GW (G0W0@r2SCAN) predicts that Rb₃Al₂GaBi₃H₃ in No. 146 has a theoretical band gap of 1.0 eV.